Calculated properties

* CsRbSc₂S₄ [Pm, #6]: HSE06 hybrid DFT enthalpy of mixing ΔH_mix from the R3m end members CsScS₂ and RbScS₂ 4.663 meV per atom